First-principles data

Task: estimate the r2SCAN+rVV10 result for C30H28CuN8O6S2 (P-1).
Answer: Cu local moment 0.67 Bohr magnetons

Q: What does r²SCAN give for La2CuSiN (#11)?
A: The reflectance at 450 nm is 36 %, the reflectance at 550 nm is 32 %, the reflectance at 633 nm is 36 % and the reflectance at 650 nm is 36 %.

Q: What does r2SCAN+rVV10 give for TlYGa2I6 (R3)?
A: The average volume per atom is 41.1 A^3/atom.

Task: estimate the r²SCAN result for Sc2MgGaC (P4/mmm).
Answer: average net Bader charge per Sc atom 1.57 e, average net Bader charge per Mg atom 1.58 e, average net Bader charge per Ga atom -2.14 e and average net Bader charge per C atom -2.57 e